{"compound": "OsAl", "space_group": "Pm-3m", "system": "nickel impurity atoms dissolved, chemical-potential range limited by precipitation of the pure elements or by vacancies forming spontaneously, without other compounds as competing phases", "method": "r2SCAN meta-GGA", "remark": "this method missed its lab check; this route is in doubt", "equilibrium Ea for Os-vacancy-assisted diffusion from the ground-state site, Os-rich [eV]": 4.33, "equilibrium Ea for Al-vacancy-assisted diffusion from the ground-state site, Os-rich [eV]": 7.29, "equilibrium Ea for Os-vacancy-assisted diffusion from the ground-state site, Al-rich [eV]": 3.45, "equilibrium Ea for Al-vacancy-assisted diffusion from the ground-state site, Al-rich [eV]": 9.94}